Computed values

NiO (R-3m), neutral interstitial oxygen (O<sub>i</sub>), 28 atoms/cell
functional: PW91
net spin moment of the cell: 0.000 μB
largest spin moment on one atom: 1.314 μB